Calculated properties

When the B_Si–Cr_i complex in diamond cubic silicon in #227 (charge 0, spin 5/2, about C3v symmetry, nucleus: B with 4 Si at 2.07 to 2.17 Å and 1 Cr at 2.25 Å, part of the defect, 2.25 Å from the atom with the most spin) is calculated with HSE06, the CQ(¹¹B) is -0.64 MHz, the asymmetry of the EFG tensor is 0.00, the Voronoi atomic spin population ρ is 0.065 electrons, the integrated s spin density inside the atomic PAW sphere is -0.006 electrons and the PAW-sphere p spin population of the atom is 0.012 electrons.
When CHC* dissociation to CH* + C* on δ-Ni2Si(100) (Ni termination, b < a < c setting) is calculated with harmonic transition-state theory on r²SCAN+rVV10//rev-vdW-DF2 (remark: the same calculation in rev-vdW-DF2 missed its lab check on barriers), the log10 of the forward rate coefficient in s⁻¹ at 200 °C is -6.2, the log10 of the forward rate coefficient in s⁻¹ at 300 °C is -2.9, the log10 of the forward rate coefficient in s⁻¹ at 400 °C is -0.6 and the base-10 logarithm of the per-site reverse rate constant in s⁻¹ at 300 °C and unit coverages is 3.9.